{"compound": "baddeleyite-type HfO2", "system": "pair made of indium on the hafnium site and a vacant oxygen site, charge -2, spin 1/2, on the O site with 3 Hf at a mean 2.08 Å, about C1 symmetry, nucleus: Hf with 7 O at 2.05 to 2.23 Å, 3.42 Å from the atom with the most spin", "method": "r²SCAN on HSE06 geometries", "spin density integrated over the atom's Voronoi cell [electrons]": 0.015}
{"compound": "diamond cubic Si", "space_group": "Fd-3m, no. 227", "system": "interstitial tantalum atom, charge +1, spin 1, about C3v symmetry, nucleus: Si with 4 Si at 2.33 to 2.44 Å and 1 Ta at 2.49 Å, 2.49 Å from the atom with the most spin, mean of 3 alike", "method": "PBEsol on HSE06 geometries", "remark": "the ground state is unsure; sensitive to the k-mesh", "spin density integrated over the atom's Voronoi cell [electrons]": 0.050}